We ran r2SCAN with spin-orbit coupling on AuSbTe (C2/c) (temperature: 600, doping: 19) and found that its conductivity mass of electrons (n = 10¹⁹ cm⁻³, T = 600 K) is 0.30 m_0, its peak thermoelectric power factor (PF) for electrons at 600 K with a constant relaxation time of 10 fs is 40.3 μW/(cm K²), its (S²σ)_max for electron doping along the highest-PF axis (CRTA, τ = 10 fs, T = 600 K) is 64.3 μW/(cm K²), its transport effective mass at a hole density of 10¹⁹ cm⁻³ and 600 K is 0.47 m_0, its p-type PF_max (600 K, τ = 10 fs) is 58.6 μW/(cm K²) and its peak thermoelectric power factor (PF) for holes along the most favourable axis at 600 K with a constant relaxation time of 10 fs is 112.5 μW/(cm K²).
When Cd₄Sb₄AsP₃ (C2) (temperature: 600, doping: 19) is calculated with r2SCAN with spin-orbit coupling, the conductivity mass of electrons (n = 10¹⁹ cm⁻³, T = 600 K) is 0.69 m_0, the peak thermoelectric power factor (PF) for electrons at 600 K with a constant relaxation time of 10 fs is 18.9 μW/(cm K²), the (S²σ)_max for electron doping along the highest-PF axis (CRTA, τ = 10 fs, T = 600 K) is 27.0 μW/(cm K²), the transport effective mass at a hole density of 10¹⁹ cm⁻³ and 600 K is 0.53 m_0, the p-type PF_max (600 K, τ = 10 fs) is 12.4 μW/(cm K²) and the peak thermoelectric power factor (PF) for holes along the most favourable axis at 600 K with a constant relaxation time of 10 fs is 15.0 μW/(cm K²).